| crystal | method | remark | adsorption energy from the free atom (negative if bound) [eV] |
|---|---|---|---|
| a single Os adatom on Pd(111) | RPBE | the same calculation in r2SCAN+rVV10 missed its lab check on metal adatoms; functionals disagree on its spin; the slab's magnetism may be an artefact | -4.026 |
| a single Mn adatom on Al(100) | RPBE | the same calculation in r2SCAN+rVV10 missed its lab check on metal adatoms | -2.550 |
| one adsorbed V atom on an Cu(100) substrate | r2SCAN+rVV10 | this method missed its lab check on metal adatoms | -3.099 |
| one adsorbed palladium atom on a dimerized Si(100)-(2×1) surface whose dimer atoms each carry a single chlorine atom | r2SCAN+rVV10 | this method missed its lab check on metal adatoms; the adatom is metastable, as it's lower once it enters or rearranges the surface | -3.930 |
| a single Pb adatom on bare NiSi(010), in the setting Pnma, whose b is the shortest axis | RPBE | the same calculation in r2SCAN+rVV10 missed its lab check on metal adatoms; the thin slab distorts; the surface is metastable, as it has a lower form | -3.307 |
| single Mn atom adsorbed on clean TaC(100) | RPBE | the same calculation in r2SCAN+rVV10 missed its lab check on metal adatoms | -1.693 |
| one Cu adatom on the Pt(111) surface biaxially compressed by 3% | r2SCAN+rVV10 | this method missed its lab check on metal adatoms; the program warned about an electronic state | -3.597 |
| one adsorbed N atom on an W(100) substrate | DFT-PBEsol | not checked against measurements | -7.929 |
| Si adatom on single-layer 1T-PtSe2 | r2SCAN+rVV10 | not checked against measurements; the adatom is metastable, as it's lower once it enters or rearranges the surface | -2.697 |
| one adsorbed W atom on an Hf(0001) substrate | r2SCAN+rVV10 | this method missed its lab check on metal adatoms; functionals disagree on its spin; the slab's magnetism may be an artefact | -5.323 |
| Ir single adatom on one-layer WS2, 3% biaxial stretch | rev-vdW-DF2 | the same calculation in r2SCAN+rVV10 missed its lab check on metal adatoms | -3.258 |
| a single Zr adatom on Au(100) | DFT-PBEsol | the same calculation in r2SCAN+rVV10 missed its lab check on metal adatoms; the adatom is metastable, as it's lower once it enters or rearranges the surface | -6.444 |
| single Mn atom adsorbed on clean RuAl(110) | RPBE | the same calculation in r2SCAN+rVV10 missed its lab check on metal adatoms | -2.960 |
| isolated Na adatom on single-layer MoS2 | HSE06+D3(BJ)//r2SCAN+rVV10 | the same calculation in r2SCAN+rVV10 missed its lab check on metal adatoms | -1.549 |
| a single Re adatom on monolayer 1T-ZrS2 | HSE06+D3(BJ)//r2SCAN+rVV10 | the same calculation in r2SCAN+rVV10 missed its lab check on metal adatoms | -4.042 |
| a single Pt adatom on bare MgO(100) | rev-vdW-DF2 | the same calculation in r2SCAN+rVV10 missed its lab check on metal adatoms | -2.654 |
| a single O adatom on bare CoSi2(111), ending in a Si-Co-Si trilayer | rev-vdW-DF2 | not checked against measurements | -5.623 |
| a single Ta adatom on bare TiC(100) | rev-vdW-DF2 | the same calculation in r2SCAN+rVV10 missed its lab check on metal adatoms | -5.794 |
| single W adatom on the Ru(0001) surface alloy with 25 at.% Ir in the outermost layer | r2SCAN+rVV10 | this method missed its lab check on metal adatoms; the program warned about an electronic state; the added element's arrangement is assumed | -6.752 |
| a single Ge adatom on monolayer 1T-PtS2 | DFT-PBEsol | not checked against measurements | -2.218 |
| a single Mo adatom on bare β-Si3N4(0001) | rev-vdW-DF2 | the same calculation in r2SCAN+rVV10 missed its lab check on metal adatoms; the surface is metastable, as it has a lower form | -5.908 |
| one adsorbed N atom on an Ir(110) substrate | RPBE | not checked against measurements | -5.432 |
| individual Co adatom on Co(0001) with a 25% monolayer coverage of O | RPBE | the same calculation in r2SCAN+rVV10 missed its lab check on metal adatoms; the added element's arrangement is assumed | -3.230 |
| single V atom adsorbed on clean TiN(111) with Ti as the outermost layer | r2SCAN+rVV10 | this method missed its lab check on metal adatoms; the program warned about an electronic state; the slab's magnetism may be an artefact | -4.226 |